Calculated properties

We ran HSE06 hybrid DFT on sodium niobate (NaNbO$_3$) (space group Pm$\bar{3}$m) (pressure: 2 GPa) (remark: doubtful) and found that its average electron effective mass is 0.40 m0. When NbBaSbO$_6$ (space group P312) is calculated with DFT-LDA, the average electron effective mass is 0.63 m0. We ran HSE06 hybrid DFT on AlInO$_3$ (space group R3c) (ε$_{biax}$ = -0.5% in the (0001) plane) and found that its average electron effective mass is 0.32 m0. When cesium lead bromide (CsPbBr$_3$) (space group P4/mbm) (uniaxial strain ∥ [001]: -3%, transverse dimensions constant) is calculated with r2SCAN+D3(BJ) (remark: doubtful: the result may have an error that comes from the set-up or the analysis), the average electron effective mass is 0.26 m0.